Simulation summary

Crystal  Symmetry  Theory  Elastic stiffness coefficient c$_{33}$ [GPa]  Elastic stiffness coefficient c$_{44}$ [GPa]  Hill-averaged Poisson ratio  Speed of sound (longitudinal, polycrystalline) [km s⁻¹]  Polycrystalline shear wave velocity [km s⁻¹]  θ$_D$ from the mean sound velocity [K]
tetragonal Zr$_3$B$_2$  P4/mbm  GGA-PBEsol  226.9  96.70  0.279  6.274  3.474  470.3